{"compound": "U3Co2Si7", "space_group": "Cmmm", "method": "r²SCAN", "volume per atom [Å^3/atom]": 16.4}